We ran scalar-relativistic CCSD(T) on a free pair of neutral zinc and krypton atoms (lowest state found, referenced to the free atoms) (remark: not checked against measurements) and found that its interaction energy (0.35 Å apart) is 4742.5 eV, its interaction energy (0.4 Å apart) is 3300.5 eV, its interaction energy (0.45 Å apart) is 2375.0 eV, its interaction energy (0.5 Å apart) is 1730.5 eV, its interaction energy (0.6 Å apart) is 979.6 eV and its interaction energy (0.7 Å apart) is 558.7 eV. When the surface reaction Si2H6* → SiH3SiH2* + H* on the Ni-terminated δ-Ni2Si(100) surface (axes b < a < c) is calculated with RPBE//rev-vdW-DF2 (remark: not checked against measurements; a bond is so stretched that an adsorbate may be little more than its pieces), the reaction energy (each species adsorbed separately) is -0.10 eV. When the reaction Ga* + F* + H2O(g) → Ga(OH)* + HF(g) at a top Ga atom (originally bonded to 3 F and 2 O) on fluorinated β-phase Ga2O3(010) with 11.6 F per square nanometre (1.37 nm² supercell) is calculated with ωB97M-V//r2SCAN+rVV10 (remark: not checked against measurements; the surface is metastable, as it has a lower form), the reaction energy of the ligand's uptake is -0.10 eV. We ran RPBE//rev-vdW-DF2 on SiI3N(CH3)2 on the Si-terminated (021) facet of TiSi2 in the C49 structure (axis convention a < c < b) (remark: the same calculation in rev-vdW-DF2 missed its lab check; some starts fell apart, so it may be short-lived) and found that its adsorption energy (negative if bound) is 0.58 eV and its formation energy (against CH4(g), NH3(g), SiH4(g), HI(g) and H2(g)) is 0.80 eV. When an O atom (bonded to 1 In, 1 Ga and 1 Zn; to 2 In, 1 Ga and 1 Zn without the defect; 2.35 Å from the defect) at an O vacancy holding one H (charge +1; as H on metal; the missing O was bonded to 1 In, 1 Ga and 2 Zn; nearest metals Zn at 1.7 Å, Zn at 1.9 Å, Ga at 2.2 Å, In at 2.5 Å and Zn at 3.1 Å) in low-density a-InGaZnO4 (ρ = 4.75 g/cm³) is calculated with HSE06 on r2SCAN geometries (remark: such values missed their lab check; a learned potential made the glass), the quadrupole coupling C_Q of ¹⁷O is 4.87 MHz. We ran r2SCAN ΔSCF on r2SCAN+rVV10 geometries on an O atom (bonded to 2 O, and to Ir of the surface) of intact adsorbed O3 on clean Ir(111) surface (coverage = 0.98/nm2) (remark: at best metastable, as a reacted form is lower) and found that its core-level O 1s binding energy (from the Fermi level, calibrated to one measured line) is 532.77 eV. When the gas-phase electron-impact dissociative ionization Ru(CO)2(PH3) + e⁻ → PH3⁺ + Ru(CO)2 + 2e⁻ is calculated with B2GP-PLYP-D3(BJ)//ωB97X-D3(BJ) (remark: not checked against measurements), the thermochemical threshold energy at 0 K is 11.26 eV. We ran PBE0-D3(BJ) on the gas-phase reaction SbH2(NHtBu) → SbH + tBuNH2 (remark: not checked against measurements; the products need a change of spin) and found that its activation enthalpy at 298 K (one step) is 166.0 kJ/mol and its activation entropy at 298 K and 1 bar (one step) is 0 J/(mol K).